r2SCAN+rVV10 predicts that a loss peak (mostly the O-H stretch of hydrogen-bonded OH bonded to Si) in the infrared difference spectrum (after less before, reacting groups only, field normal to the surface, 20 cm-1 line width) of the step O-Ru(C5H5)* + H2O → O-Ru(OH)* + CpH (earlier: RuCp2 binds at O-H and loses Cp as CpH) on (101) surface of α-cristobalite SiO2 with 4.9 Q³ silanols/nm² (1.6 nm² per periodic cell) (remark: such values missed their lab check in r2SCAN+rVV10; the product may have lower forms) has a ν̃_harm of 3530 cm-1.
DFT-r2SCAN gives interstitial F in monoclinic ZrO2 (P21/c) (charge -1, C1 symmetry, atom: the defect's F, with 3 Zr and 6 O as neighbours) an ω_E (stiffest axis, all other atoms clamped) of 447 cm-1, a ν̃_E (intermediate-stiffness axis, all other atoms fixed) of 386 cm-1, a lowest vibrational wavenumber from the single-atom partial Hessian (all other atoms frozen) of 237 cm-1 and a highest single-atom vibrational wavenumber in a 72-site cell with one k-point and all other atoms frozen of 447 cm-1.
G0W0@ωB97X-D3(BJ)//ωB97X-D3(BJ) gives gaseous GaF3(thf) (name: trifluoro(tetrahydrofuran)gallium) an IE of occupied level 1, numbered from the top with degenerate levels merged of 12.1 eV.
DFT-r2SCAN gives a Ga atom (bonded to 5 O; 3.28 Å from the defect) at an O vacancy with one H 2.8 Å away (charge -1; as H on metal; the missing O was bonded to 3 Ga; the metals nearest to the vacant site are Ga at 1.5 Å, Ga at 1.7 Å, Ga at 2.2 Å, Ga at 3.2 Å and Ga at 3.3 Å) in amorphous In-Ga-O with In:Ga = 1:5 (remark: such values missed their lab check; a learned potential made the glass; metals trap two of the electrons, and in HSE06 such forms are almost never as stable as charge +1) a C_Q(⁷¹Ga) of -15.5 MHz and an asymmetry η_Q of the quadrupole coupling tensor of 0.34.
DFT-HSE06 predicts that C on the N site complexed with Mg on the B site in c-BN (charge +1, spin 1/2, about C1 symmetry, nucleus: N with 3 B at 1.52 to 1.53 Å and 1 Mg at 1.93 Å, with the most spin) (remark: probably depends on the cell's size) has an atomic p spin population ρ_p (PAW sphere) of 0.287 electrons.
RPBE predicts that an adsorbed platinum cluster of 5 atoms on clean NiAl(110) (unreacted with the surface) (remark: the same calculation in r2SCAN+rVV10 missed its lab check; a larger cell may hold a lower, longer shape; rests on an intact structure that is metastable against reacting with the surface) has a heaped or upright minus flat-lying energy difference of 0.79 eV.
harmonic transition-state theory on RPBE//rev-vdW-DF2 predicts that the elementary step HCOOH* → HCO* + OH* on Mo(321) at an Br precoverage of 6.3 nm⁻² (slab cell with a surface area of 1.11 nm²) has a log10 k_b (s⁻¹ per site, unit coverages) at 300 °C of -5.0.
LAK on r2SCAN geometries gives a Zn atom (bonded to 5 O; 3.87 Å from the defect) at two interstitial H from a split H2 (charge 0; as one H on metal and a hydroxyl; the metals nearest to either H are Zn at 1.6 Å, Zn at 2.4 Å, In at 2.5 Å, Zn at 2.6 Å and In at 2.7 Å) in amorphous In-Zn-O with In:Zn = 2:1 (remark: such values missed their lab check; a learned potential made the glass) a ⁶⁷Zn quadrupole coupling constant (C_Q) of 16.6 MHz.
DFT-r2SCAN gives an O atom (bonded to 1 In and 2 Ga; 2.89 Å from the defect) at an O vacancy holding one H (charge -1; as H on metal; the missing O was bonded to 1 In, 2 Ga and 1 Zn; nearest metals Zn at 1.9 Å, Ga at 1.9 Å, In at 2.5 Å, Ga at 2.9 Å and Ga at 3.1 Å) in InGaZnO4 in the amorphous phase (remark: not checked against measurements; a learned potential made the glass; it may ionize in a larger cell; metals trap two of the electrons, and in HSE06 such forms are almost never as stable as charge +1; includes a lasting rearrangement of the glass; without the cell's charged background, about 0.2 eV higher per unit of positive charge; with the core hole its sign may differ) an initial-state oxygen 1s core-electron binding energy minus its mean value in the film without defects of 0.55 eV and an initial-state contribution to the O 1s binding energy shift, referenced to the same atom with no defect present of 0.38 eV.
r2SCAN+rVV10 predicts that HfO2:(La,Mo) in the polar Pca2₁ phase, on 12.5% and 6.25% of cation sites respectively (cell and ions relaxed to zero stress, single Hf26La4Mo2O64 SQS cell) has a theoretical density of 9.556 g cm⁻³ and an effective polar phonon wavenumber of 274 cm-1.
DFT-HSE06 predicts that Mg on Si's site next to P on C's site in 4H-SiC (P63mc) (4H polytype, charge +1, spin 1, on the quasi-cubic site of C and the quasi-cubic site of Si, about Cs symmetry, nucleus: Si with 4 C at 1.85 to 1.88 Å, 1.85 Å from the atom with the most spin, mean of 2 alike, the lower in isotropic coupling's size of 2 such) has a ∫(ρ↑ − ρ↓) dV over the atom's Voronoi cell of -0.001 electrons, a s-orbital spin population in the atom's PAW sphere of -0.003 electrons, an atomic p spin population ρ_p (PAW sphere) of -0.008 electrons and an integrated d spin density inside the atomic PAW sphere of 0.008 electrons.
r2SCAN+rVV10 gives the reaction GeH3SiH3(g) + H* → GeH3* + SiH4(g) (exchange with a surface group; the molecule's Ge atom gives one of its own H atoms to the leaving group, and takes the surface's) at a surface Si atom on H-covered Si(111) (1.15 nm² cell) a length of the newly formed Ge–Si bond in the product of 2.38 angstrom and a length of the newly formed Ge–H bond in the product of 1.53 angstrom.
r2SCAN+rVV10//rev-vdW-DF2 gives adsorbed cyclo-C(CH2CH2)CHCHCHCH on the (100) surface of iridium (remark: the same calculation in rev-vdW-DF2 missed its lab check) an energy of formation from CH4(g) and H2(g) of 4.56 eV.
r2SCAN+rVV10 predicts that a ferroelectric Pca2_1 Hf0.5Zr0.5O2(001) film sandwiched between Mo(110) electrodes under short-circuit conditions (8-cation-plane ordered-alloy film, bcc Mo electrodes strained to the film's in-plane lattice, abrupt monodomain model, P referenced to cubic fluorite, top electrode's interfacial plane replaced by Ru, polarization directed toward the top interface) (remark: not checked against measurements; an electrode reconstructed) has an out-of-plane electric field in the film (negative when opposite to the polarization) of 4.9 MV/cm.
HSE06 ΔSCF on r2SCAN+rVV10 geometries predicts that a C atom (in CH3; bonded to 3 H, and to Ga of the surface) of the adsorbed product of the step AlMe3 → AlMe2* + Me* on clean GaAs(110) surface (coverage 0.74 × 10¹⁴ cm⁻²) (remark: its lab check passed, but had no case like this; the product may have lower forms) has an E_B(C 1s) (adsorbate-free surface E_vac = 0, calibrated to one experimental line) of 287.93 eV.
DFT-HSE06 gives Mg on Hf's site next to Y on Hf's site in HfO2 (Pca21) (in its lowest form at each charge) (remark: the supercell may bias an open shell's anisotropy; not checked against measurements) a rate of change of formation energy with (001) in-plane biaxial tensile strain at charge 0 of -48 meV/% and a strain derivative of the defect formation energy under uniaxial tension along [100], charge state 0 of 79 meV/%.
RPBE ΔSCF on r2SCAN+rVV10 geometries gives an N atom (in C10H24N3W; bonded to C and W) of the adsorbed product of the step W(NtBu)2(NMe2)2 → W(NtBu)2(NMe2)* + NMe2* on clean TiN(100) surface (coverage 0.86 × 10¹⁴ cm⁻²) (remark: its lab check passed, but had no case like this; the product may have lower forms) a N 1s BE (vs. E_F, one-point calibration to experiment) of 397.42 eV and an E_B(N 1s) − E_B(substrate N 1s) of 0.20 eV.
HISS + one-dimensional multiphonon theory with HSE06 coupling gives Hf on Si's site next to interstitial O in β-Si3N4 (P63/m) (net spin 1 μB at charge -1 and 0 μB at charge -2, in a metastable form at charge -1) (remark: one charge is never the lowest (negative U); from an extrapolated curve; other routes probably dominate; such values missed their lab check badly, and real capture can be far faster) a direct multiphonon hole capture cross-section at room temperature, charge state -2 of 6.1e-17 cm².
PBEsol on r2SCAN geometries predicts that Fe solute in Al3 Nb1 (#139) (Δμ_i ≤ 0 and vacancy E_f ≥ 0 as the only bounds on the rich limits, no limits from other compounds) (remark: the same calculation in r2SCAN missed its lab check) has an activation energy for Al-vacancy-mediated diffusion at equilibrium under Nb-rich conditions, referenced to the most stable site of 2.85 eV and an equilibrium activation energy for diffusion by the Al vacancy mechanism, relative to its most stable site (Al-rich limit) of 5.05 eV.
DFT-r2SCAN gives Co on Ti's site in anatase TiO2 (I41/amd) an unpaired-electron count n_unp at a net charge of +4 of 3, an unpaired-electron count n_unp at a net charge of +1 of 2, an unpaired-electron count n_unp at a net charge of 0 of 1, an unpaired-electron count n_unp at a net charge of -2 of 3, a local magnetic moment on the Co atom in charge state +4, within its PAW sphere of 1.46 Bohr magnetons and a local magnetic moment on the Co atom in charge state +1, within its PAW sphere of 1.30 Bohr magnetons.
DFT-HSE06 gives Sc on the Al site complexed with the H interstitial in 2H-AlN (charge 0, spin 1/2, about Cs symmetry, nucleus: Sc with 1 H at 2.03 Å and 4 N at 2.05 to 2.11 Å, part of the defect, 2.03 Å from the atom with the most spin) (remark: not checked against measurements; this charge is never the stable one) a C_Q(⁴⁵Sc) of -16.0 MHz and an asymmetry of the EFG tensor of 0.81.
r2SCAN + T-matrix and Boltzmann transport gives the Cl interstitial in zinc-blende BP (#216) (defects of charge +1, ignoring scattering from mobile carriers) (remark: this method missed its lab check on dopants that give free carriers) a defect concentration n_d that lowers κ_L by 10% at room temperature of 3.6e+18 per cm³ and a defect concentration n_d that lowers κ_L by 50% at room temperature of 5.8e+19 per cm³.
DFT-r2SCAN gives vacancy-mediated Bi diffusion in N1 Ta1 (#189) (Ta-site substitutional–vacancy pair, vacancy also on the Ta site) a Q_Bader(Bi), lowest-energy state of 0.70 e, a m_Bi, lowest-energy state of 0 Bohr magnetons, a relaxation volume Ω_rel of the lowest-energy state of 3.2 Å^3 and a d_min(Bi-N) in the lowest-energy configuration of 2.25 angstrom.
DFT-r2SCAN gives an O atom (bonded to 3 Ga; 3.51 Å from the defect) at an O vacancy with one H 2.4 Å away (charge -1; as H on metal; the missing O was bonded to 4 Ga; the metals nearest to the vacant site are Ga at 1.2 Å, Ga at 1.5 Å, Ga at 3.2 Å, Ga at 3.4 Å and Ga at 3.4 Å) in Ga2O3 in the amorphous phase (remark: not checked against measurements; a learned potential made the glass; metals trap two of the electrons; without the cell's charged background, about 0.2 eV higher per unit of positive charge; with the core hole its sign may differ) an initial-state oxygen 1s core-electron binding energy minus its mean value in the film without defects of 0.06 eV and an initial-state contribution to the O 1s binding energy shift, referenced to the same atom with no defect present of -0.20 eV.
DFT-PBEsol gives (Ca, W):HfO2, antipolar orthorhombic Pbca, Ca/(all cations) = 6.25%, W/(all cations) = 6.25% (cell and ions relaxed to zero stress, single Hf28Ca2W2O64 SQS cell) (remark: not checked against measurements) a smallest pseudocubic lattice constant of 5.000 angstrom, an intermediate-length cell edge in the pseudocubic setting of 5.058 angstrom and a largest pseudocubic lattice parameter of 5.217 angstrom.
rev-vdW-DF2 gives an ordered monolayer of the carboxylic acid C19H38O2 (R-COOH → RCOO* + ½ H2, R = octadecyl) on pristine RuAl(110) (Γ = 5.32 molecules nm⁻², 2/cell) (remark: this kind of calculation missed its lab check; r2SCAN+rVV10's magnetism here may be an artefact) a d_SAM (top uncoated-surface atom to top adsorbate atom, excl. H) of 23.2 angstrom.
DFT-HSE06 gives Ge on La's site next to a vacancy of La in hexagonal La2O3 (P-3m1) (charge -1, spin 1/2, about C1 symmetry, nucleus: O with 4 La at 2.37 to 2.48 Å, 2.78 Å from the atom with the most spin) (remark: this charge is never the stable one) an isotropic ¹⁷O hyperfine constant A_iso of -8.20 MHz, an axial component of the ¹⁷O hyperfine tensor, (A∥ − A_iso)/2 of -9.41 MHz, a quadrupolar coupling constant χ of oxygen-17 of -1.14 MHz, an asymmetry of the EFG tensor of 0.09, a ∫(ρ↑ − ρ↓) dV over the atom's Voronoi cell of 0.053 electrons and a s-orbital spin population in the atom's PAW sphere of 0.001 electrons.
HISS predicts that O_i near the Al2O3/4H-SiC(0001) interface (0.4 Å into the amorphous Al2O3 from interface 2, the C face, (000-1), of 4H-SiC against Al2O3, bonded to 3 Si at charge +2, bonded to 2 Al + 1 C at charge -2, Fermi level at the VBM of 4H-SiC, against O2 molecules) (remark: one site in one model; not checked against measurements) has an E_form(q = 0) of -1.64 eV.
PBEsol with a finer k-mesh on r2SCAN+rVV10 geometries gives a shorted capacitor of wurtzite AlN (0001) on Pt(111) and under Ti-ended TiN(111) (8 cation planes thick, fcc Pt and rock-salt TiN strained to fit the film, abrupt single-domain model, polarized away from the top interface) (remark: the same calculation in HSE06 missed its lab check) an n-type SBH (polarization away from the interface) of 1.84 eV, an electron Schottky barrier height with polarization pointing toward the interface of 3.01 eV, an E_F − E_V at the interface that the polarisation points away from of 2.42 eV and a Φ_p (P pointing toward the interface) of 1.25 eV.
HSE06 on r2SCAN geometries gives a Zn atom (bonded to 4 O; 3.19 Å from the defect) at interstitial H (charge +1; as a hydroxyl; nearest metals Zn at 2.2 Å, Zn at 2.4 Å, Zn at 2.4 Å, Zn at 2.5 Å and Zn at 3.2 Å) in amorphous In-Ga-Zn oxide (In:Ga:Zn = 2:1:3) (remark: such values missed their lab check; a learned potential made the glass; includes a lasting rearrangement of the glass) a ⁶⁷Zn quadrupole coupling constant (C_Q) of -14.9 MHz.
r2SCAN ΔSCF on r2SCAN+rVV10 geometries gives a C atom (in C2H5O; bonded to 3 H and C) of reacted EtOH (split into C2H5O (on Al) and H (on O)) on clean amorphous Al2O3 (coverage 0.90 × 10¹⁴ cm⁻²) (remark: one small patch, and a learned potential made the glass; other products may be lower) an E_B(C 1s) (adsorbate-free surface E_vac = 0, calibrated to one experimental line) of 289.94 eV.
r2SCAN+rVV10 gives wurtzite AlN with Ga on 8.33% of the cation sites and Lu on 8.33% of the cation sites (stress-free, one quasi-random Al40Ga4Lu4N48 cell, uniform polarization reversal through the layered hexagonal structure) a V‡ per cation site of 20.63 Å^3, a transition-state c/a ratio of 1.284 and a theoretical VBM–CBM gap (at the transition state) of 3.26 eV.